DFT results

Within r2SCAN, Mg₄TiN₄(101̄) surface in P1̄, no. 2 is found to have an ionization potential (IP) of 4.19 eV. Gd₈BiAl₇O₂₄(023̄) surface in P1̄, no. 2 was studied in r2SCAN, where its ionization potential (IP) equals 5.77 eV. The (011) surface of Ti2GeO6 in Ibam was studied in r2SCAN, where its ionization potential (IP) equals 8.17 eV. Ba₃SrNb₂O₉(011̄2) surface in P3̄m1, no. 164 was studied in r2SCAN, where its ionization potential (IP) equals 5.13 eV. Ba₂PdO₃(001) surface in Immm, no. 71 was studied in r2SCAN, where its ionization potential (IP) equals 2.38 eV. Within r2SCAN, chalcopyrite magnesium germanium arsenide(110) surface is found to have an ionization potential (IP) of 5.44 eV. The (001) surface of Sr2Sn in Pnma was studied in r2SCAN+rVV10, where its ionization potential (IP) equals 2.62 eV. alpha-quartz-type gallium arsenate(011̄2) surface was studied in r2SCAN, where its ionization potential (IP) equals 8.21 eV. Ba₂MgAsP(130) surface in Cmc2₁, no. 36 was studied in r2SCAN, where its ionization potential (IP) equals 3.17 eV. The (10-10) surface of YCo(CN)6 in P63/mmc (no spin) was studied in LDA, where its ionization potential (IP) equals 7.26 eV. Within r2SCAN, CaSnSe₂(0001) surface in R3̄m, no. 166 is found to have an ionization potential (IP) of 4.49 eV. Ag₂ZnGeTeS₃(010) surface in Cm, no. 8 was studied in r2SCAN, where its ionization potential (IP) equals 5.91 eV. Within r2SCAN+rVV10, In₂GeS(110) surface in I4̄2d, no. 122 is found to have an ionization potential (IP) of 5.02 eV. The (10-10) surface of Sr3Ga3TaSi2O14 in P321 was studied in r2SCAN, where its ionization potential (IP) equals 6.14 eV. Within r2SCAN, the (110) surface of LaAuS2 in Pbcm is found to have an ionization potential (IP) of 5.70 eV. The (0001) surface of ilmenite CdSnO3 in R-3 was studied in r2SCAN+rVV10, where its ionization potential (IP) equals 6.46 eV. sodium sulfite(0001) surface in P3̄, no. 147 was studied in r2SCAN, where its ionization potential (IP) equals 4.46 eV. Within r2SCAN, chalcopyrite silver gallium telluride(110) surface is found to have an ionization potential (IP) of 5.39 eV. Within r2SCAN+rVV10, the (0001) surface of Sb14Te13S8 in R-3 is found to have an ionization potential (IP) of 5.05 eV. Li₃Nd₂(BO₃)₃(100) surface in P2₁/c, no. 14 was studied in r2SCAN (remark: 4f levels left out), where its ionization potential (IP) equals 5.11 eV. BaCuSb(101̄0) surface in P6₃/mmc, no. 194 was studied in r2SCAN, where its ionization potential (IP) equals 3.41 eV. Within r2SCAN+rVV10, the (10-10) surface of wurtzite AlN in P63mc is found to have an ionization potential (IP) of 5.83 eV. Experimentally, AlN (P63mc) has an ionisation energy of 9.5 eV (air-exposed epitaxial film, unchanged after sputter and anneal, synchrotron ARUPS). Within r2SCAN, YTa₃N₆(130) surface in Pmc2₁, no. 26 is found to have an ionization potential (IP) of 5.13 eV. The (0001) surface of LiSbO3 in R-3 was studied in r2SCAN, where its ionization potential (IP) equals 7.25 eV.